Calculations on tetragonal SrCa2Ga2 (#127) with DFT-r2SCAN yield a Sr 4d partial density of states at the Fermi level per eV per Sr atom of 0.59, a Ca 3d partial density of states at the Fermi level per eV per Ca atom of 0.38, a Ga 4s partial density of states at the Fermi level per eV per Ga atom of 0.017 and a Ga 4p partial density of states at the Fermi level per eV per Ga atom of 0.69.
Calculations on hexagonal BaCu2Sn (#194) with DFT-r2SCAN yield a Ba 5d partial density of states at the Fermi level per eV per Ba atom of 0.64, a Cu 3d partial density of states at the Fermi level per eV per Cu atom of 0.066, a Sn 5s partial density of states at the Fermi level per eV per Sn atom of 0.025 and a Sn 5p partial density of states at the Fermi level per eV per Sn atom of 0.30.